Calculated properties

C in Fd-3m, #227, titanium substitutional, charge -1, 1 unpaired electron, no free-carrier scattering, 1e20 defects/cm³
functional: r2SCAN + T-matrix and Boltzmann transport
remark: this method missed its lab check on dopants that give free carriers; leaves out scattering by the defect's spin or reorientation; rough, as its electronic state depends on the k-points
mean phonon-defect scattering rate from the mass change alone (4 THz): 0.46 ns⁻¹
mean phonon-defect scattering rate from the mass change alone (6 THz): 3.1 ns⁻¹
mean phonon-defect scattering rate from the mass change alone (8 THz): 17 ns⁻¹
mean phonon-defect scattering rate from the mass change alone (12 THz): 310 ns⁻¹
mean phonon-defect scattering rate from the mass change alone (16 THz): 100 ns⁻¹
mean phonon-defect scattering rate from the mass change alone (24 THz): 73 ns⁻¹

Si(100)-(2×1), with one H on each dimer atom, after adding 5.1 HF per nm², one impact of a neutral 25 eV Ar atom, incident along the normal, aimed at a point 0.1 Å from the highest Si atom, on a line that passes 1.17 Å from H 1.0 Å above the top and 1.29 Å from H 0.5 Å above the top, slab at 0 K, depths below the host's highest atom, negative above it
functional: r2SCAN molecular dynamics
remark: one trajectory, not a mean
kinetic energy of the slab (at 60.7 fs): 15.89 eV
kinetic energy of the slab (at 100.8 fs): 6.92 eV
kinetic energy of the slab (at 181.4 fs): 9.50 eV
kinetic energy of the slab (at 262.3 fs): 8.49 eV
kinetic energy of the slab (at 302.6 fs): 9.76 eV
kinetic energy of the slab (at 384 fs): 6.86 eV

gaseous COI2, name: diiodooxocarbon
functional: G0W0@ωB97X-D3(BJ)//ωB97X-D3(BJ)
binding energy of occupied level 1 (counted from the highest, with levels of like energy grouped): 9.9 eV
binding energy of occupied level 2 (counted from the highest, with levels of like energy grouped): 10.3 eV
binding energy of occupied level 3 (counted from the highest, with levels of like energy grouped): 10.5 eV
binding energy of occupied level 4 (counted from the highest, with levels of like energy grouped): 10.8 eV
binding energy of occupied level 5 (counted from the highest, with levels of like energy grouped): 11.0 eV
binding energy of occupied level 6 (counted from the highest, with levels of like energy grouped): 15.7 eV

Cl_i defect in amorphous In-Ga-Zn oxide, cation ratio In:Ga:Zn = 4:2:3
functional: HISS
remark: a learned potential made the glass; not checked against measurements; a lower hop is often missed; one hop doesn't show how mobile it is
standard deviation over sites of the lowest single-hop barrier (charge -1, Cl moves to another place): 0.33 eV

bare ruthenium (0001) substrate, band of the Si-C stretch of CH3 bonded to Si (one mode per cell) at the reacting site before the step SiMe3* → SiMe2* + Me* (earlier: SiMe3(NMe2) dissociates at its bond to NMe2), 1.0 nm² cell
functional: r2SCAN+rVV10
remark: such values missed their lab check in r2SCAN+rVV10
harmonic wavenumber: 661 cm-1

the reaction Zr(MeCp)2(CH3)* → Zr(MeCp)(CH3)* + (MeCp)* on Si-terminated ZrSi2(021) (axes c < a < b)
functional: optB88-vdW//rev-vdW-DF2
remark: the same calculation in rev-vdW-DF2 missed its lab check; DFT didn't follow the whole path; further bonds break past the saddle
activation barrier from the adsorbed reactant: 0.93 eV

F-substituted rutile GeO2 (P42/mnm) ([F] = 1.5×10²¹ cm⁻³, 2.08% of O sites), periodic array of neutral dopants, at the undoped r2SCAN lattice, no spin-orbit coupling
functional: HSE06 on r2SCAN geometries
remark: this method missed its lab check
optical effective mass along c (undoped host with as many electrons in rigid bands): 0.408 m_e
optical effective mass perpendicular to c (undoped host with as many electrons in rigid bands): 0.510 m_e

amorphous In-Ga-Zn oxide (In:Ga:Zn = 1:3:6), O atom (bonded to 1 In and 2 Zn; to 1 In, 1 Ga and 2 Zn without the defect; 2.79 Å from the defect) at interstitial H (charge -1; as a hydroxyl; nearest metals Zn at 2.3 Å, Zn at 2.4 Å, Ga at 2.6 Å, Zn at 2.6 Å and In at 3.0 Å)
functional: r²SCAN
remark: not checked against measurements; a learned potential made the glass; metals trap two of the electrons, and in HSE06 such forms are almost never as stable as charge +1; includes a lasting rearrangement of the glass; without the cell's charged background, about 0.2 eV higher per unit of positive charge; with the core hole its sign may differ
initial-state O 1s binding-energy shift (relative to its element's mean in the defect-free film): -0.93 eV
initial-state O 1s binding-energy shift (relative to the same atom without the defect): -0.52 eV

rhombohedral InGaZnO4 (R3m) with Sb substituting for 11.1% of the Zn (1.4×10²¹ dopants per cm³), crystal with Ga and Zn in separate layers, periodic array of neutral dopants, at the undoped r2SCAN lattice, site symmetry m, no spin-orbit coupling
functional: LAK on r2SCAN geometries
remark: not checked against measurements; another form is close in energy, and other methods may prefer it
shift on doping of the lowest level into which the conduction band edge splits: -1.082 eV
spectral weight of the lowest level into which the conduction band edge splits: 41 %
shift on doping of the second-lowest level into which the conduction band edge splits: 0.551 eV
spectral weight of the second-lowest level into which the conduction band edge splits: 57 %

amorphous ternary oxide containing indium and zinc in a mole ratio of 1 to 5, O atom (bonded to 1 In and 3 Zn; 3.55 Å from the defect) at interstitial H (charge -1; as H on metal; nearest metals Zn at 1.7 Å, In at 1.9 Å, In at 2.8 Å, Zn at 2.8 Å and Zn at 2.9 Å)
functional: HSE06 on r2SCAN geometries
remark: such values missed their lab check; a learned potential made the glass; usually not the lowest form at this charge
quadrupole coupling C_Q of ¹⁷O: 1.07 MHz

V_O–2H complex near the o-HfO2(100)/a-SiO2 interface, 0.3 Å into the orthorhombic HfO2 from interface 1
functional: HISS
remark: one site in one model; includes a wider rearrangement of the stack; the passivant doesn't stay bonded at the defect; its depth differs with its charge; not checked against measurements
passivation reaction energy (negative if exothermic) exchanging atoms with H2 molecules (Fermi level at mid-gap of orthorhombic HfO2): -0.72 eV

lone Zr adatom on stepped Pt(111) at the B step (triangular microfacet)
functional: transition-state theory on PBEsol
remark: the same calculation in r2SCAN+rVV10 missed its lab check on barriers; the adatom is metastable, as it's lower once it enters or rearranges the surface; the prefactor is assumed, and may be tenfold off; only a scale, as the barrier is under 3 kT
rate per path of descending the step by exchange (25 °C): 2.5e+11 s⁻¹
rate per path of descending the step by exchange (100 °C): 4e+11 s⁻¹
rate per path of descending the step by exchange (250 °C): 6.9e+11 s⁻¹
rate per path of descending the step by exchange (400 °C): 9.4e+11 s⁻¹

amorphous ternary oxide containing gallium and zinc in a mole ratio of 5 to 1, O atom (neighbours Ga at 1.84 Å (which has 4 O), Ga at 2.01 Å (4 O), Zn at 2.05 Å (5 O), Ga at 2.23 Å (5 O); 2.58 Å from the defect) at an O vacancy (charge +2; the missing O was bonded to 3 Ga; nearest metals Ga at 2.1 Å, Ga at 2.6 Å, Ga at 2.7 Å, Ga at 2.9 Å and Ga at 3.8 Å), 1 eV broadening, energy scale calibrated to ZnO's measured peak
functional: r2SCAN with half a core hole
remark: such values missed their lab check; a learned potential made the glass; includes a lasting rearrangement of the glass
onset of the O K-edge absorption (where the cross-section reaches 0.25 Mb): 532.17 eV
centroid of the O K-edge absorption (over 528 to 548 eV): 538.98 eV
peak energy of the O K-edge absorption (1st of 3 peaks): 535.0 eV
peak energy of the O K-edge absorption (2nd of 3 peaks): 537.5 eV
peak energy of the O K-edge absorption (3rd of 3 peaks): 539.3 eV

interstitial N hopping along the (011) twin boundary in C54-type TiSi2, with a the shortest axis and c the longest
functional: RPBE
remark: not checked against measurements
migration barrier (along [100]): 0.91 eV
migration barrier (along [01-1]): 0.84 eV
migration barrier in the easiest direction minus the bulk's: 0.02 eV
migration barrier in the easiest direction minus the bulk's, plus the segregation energy: -0.26 eV

β-Ga2O3(010) slab hydroxylated with 5.8 terminal and 5.8 bridging OH per nm², reaction O-H* + Sn(NMe2)4 → O-Sn(NMe2)3* + HNMe2 (first ligand exchange), 1.37 nm² cell
functional: HSE06-D3(BJ)//r2SCAN+rVV10
remark: r2SCAN+rVV10 missed its lab check on barriers; a lower path may exist; the path ends above the lowest product, and the step's own rise may be far lower
overall barrier (largest rise from any state to a later one, desorption included): 0.40 eV

first transition state in the aqueous cleavage of the Si-H bond of Si-H on the dimer of a nine-atom cage cut from Si(100) and capped with H (a cluster model of silicon) by OH⁻ with N(CH3)4⁺, 3 further explicit waters, etchant at 1 mol/L, its parts already together, associative path; at this point: Si-O forms
functional: B3LYP-D4/C-PCM
Si-H distance (bond to the leaving group): 1.482 Å
magnitude of the imaginary frequency: 102 cm-1
Si-O distance (forming bond): 2.429 Å
angle between the forming bond and the bond to the leaving group: 76 degrees

amorphous ternary oxide containing indium and zinc in a mole ratio of 1 to 1, O atom (bonded to 1 In and 3 Zn; 2.78 Å from the defect) at an O vacancy with one H 4.6 Å away (charge -1; as H on metal; the missing O was bonded to 3 In and 1 Zn; the metals nearest to the vacant site are In at 1.7 Å, In at 2.3 Å, In at 2.5 Å, In at 2.5 Å and Zn at 3.5 Å)
functional: r²SCAN
remark: such values missed their lab check; a learned potential made the glass; it may ionize in a larger cell; metals trap two of the electrons, and in HSE06 such forms are almost never as stable as charge +1
quadrupole coupling C_Q of ¹⁷O: -1.73 MHz
field-gradient asymmetry η: 0.47

alpha-Al2O3, iridium at an interstitial site, charge +2, spin 1/2, about Ci symmetry, nucleus: O with 4 Al at 1.90 to 2.15 Å and 1 Ir at 2.03 Å, 2.03 Å from the atom with the most spin, mean of 4 alike
functional: HSE
isotropic ¹⁷O hyperfine coupling a: -3.80 MHz
axial ¹⁷O hyperfine coupling b (A∥ = a + 2b): -1.60 MHz
quadrupole coupling eQVzz/h of ¹⁷O: -4.03 MHz
field-gradient asymmetry η: 0.60
net spin on the atom (in its Voronoi cell): 0.004 electrons
net p spin on the atom (in its PAW sphere): 0.002 electrons

V_O in a-Ga-Sn-O (Ga:Sn = 1:1)
functional: HSE06 (relaxed in HSE06)
remark: a learned potential made the glass; not checked against measurements; the RPA puts such levels lower in energy; some of its traps are shallow in r2SCAN, and may ionise in a larger cell; at some sites another trap is over 1 eV lower
standard deviation over sites of the transition level (+2/0): 0.56 eV
standard deviation over sites of the transition level (+2/0, after any downhill hop at each charge): 0.58 eV
standard deviation over sites of the transition level (+2/0, with both charges kept at one site): 0.47 eV

monoclinic HfO2 in P21/c, Sc on Hf's site next to Si on Hf's site, charge -2, spin 1/2, about C1 symmetry, nucleus: Sc with 7 O at 2.05 to 2.31 Å, part of the defect, 2.88 Å from the atom with the most spin
functional: DD-PBE0 on HSE06 geometries
net spin on the atom (in its Voronoi cell): 0.002 electrons

SiC in P63mc, interstitial F at the Si core of the basal 90° Shockley partial, 4H polytype, Burgers vector 1/3⟨1-100⟩, line along ⟨11-20⟩, glide plane (0001), core structure: glide set, with the double-period reconstruction, one defect per 12.3 Å of line
functional: r²SCAN
remark: this method missed its lab check in Si
binding energy to the dislocation (positive if they attract, Fermi level at mid-gap, charge +1 at the core and -1 in the bulk): 2.59 eV
binding energy to the dislocation (positive if they attract, charge +1): 4.16 eV
binding energy to the dislocation (positive if they attract, charge -1): 1.83 eV

amorphous ternary oxide containing indium and gallium in a mole ratio of 3 to 1, O atom (bonded to 4 In; 2.60 Å from the defect) at interstitial H (charge -1; as H on metal; nearest metals In at 1.9 Å, In at 1.9 Å, In at 2.4 Å, In at 3.1 Å and In at 3.2 Å)
functional: r²SCAN
remark: not checked against measurements; a learned potential made the glass; usually not the lowest form at this charge; without the cell's charged background, about 0.2 eV higher per unit of positive charge; with the core hole its sign may differ
initial-state O 1s binding-energy shift (relative to its element's mean in the defect-free film): -0.32 eV
initial-state O 1s binding-energy shift (relative to the same atom without the defect): -0.15 eV

individual Au adatom on a bare (-111)-oriented monoclinic ZrO2 substrate
functional: transition-state theory on rev-vdW-DF2 with r2SCAN+rVV10's prefactor
remark: the same calculation in r2SCAN+rVV10 missed its lab check on barriers
rate per path of hopping in the easiest direction (25 °C): 1.5e+07 s⁻¹
rate per path of hopping in the easiest direction (100 °C): 1.6e+08 s⁻¹
rate per path of hopping in the easiest direction (250 °C): 2.4e+09 s⁻¹
rate per path of hopping in the easiest direction (400 °C): 1.1e+10 s⁻¹

Ge in Fd-3m, #227, germanium vacancy at the 90° Shockley partial dislocation core, Burgers vector 1/6⟨112⟩, line along ⟨110⟩, glide plane (111), core structure: glide set, with the single-period reconstruction, one defect per 16.1 Å of line
functional: HSE06 on r2SCAN geometries
remark: the same calculation in r2SCAN missed its lab check in Si; an electronic state is unsure; may include the metastable core's own relaxation
binding energy to the dislocation (positive if they attract, Fermi level 0.04 eV above the valence band): 2.22 eV
binding energy to the dislocation (positive if they attract, Fermi level 0.61 eV above the valence band): 1.77 eV